First-principles data

With DFT-PBEsol, we obtain for a phosphorus-on-oxygen substitution (P_O) (site 1 of 4) in KLiCd3O4 (space group Cm) (substitution level 1/12) (remark: doubtful) a computed largest spacing between adjacent energy levels near the Fermi level of 0.207 eV.

Calculations on a selenium-on-chlorine substitution (Se_Cl) (site 2 of 2) in TlCdCl3 (space group Imma) (substitution level 1/18) with DFT-PBEsol (remark: doubtful) yield a computed largest spacing between adjacent energy levels near the Fermi level of 1.331 eV.

Calculations on Li2VGeO5 (space group P4/nmm) with BEEF-vdW yield a computed largest spacing between adjacent energy levels near the Fermi level of 1.926 eV and a computed energy of the lowest unoccupied state relative to the highest occupied state of 0.644 eV.

Calculations on Zn6S4SeTe (space group Cm) with DFT-r2SCAN yield a computed largest spacing between adjacent energy levels near the Fermi level of 1.495 eV and a computed energy of the lowest unoccupied state relative to the highest occupied state of 1.495 eV.